Calculated properties

PBEsol gives trigonal Hf2MgN3 [P-3m1] a magnetic moment of 0.00 μB/atom. r2SCAN+rVV10 gives trigonal SnY2LaPo2 [P-3m1] a magnetic moment of 0.00 μB/atom. Experimentally, ZnSO4 (Pnma) has a refractive index of 1.7 (zinkosite, at 589 nm). r2SCAN, of the electrons alone, at long wavelengths gives orthorhombic zinc(II) sulfate [Pnma] an index of refraction of 1.692 and a n_max − n_min of 0.014. r2SCAN gives monoclinic AuAgNa2F4 [P2/m] a static dielectric constant used in the polaron calculation of 5.4.